We ran vdW-DF-C09 on La₂FeScO₆ in P4/mmm, no. 123 and found that its calculated band gap is 0.00 eV.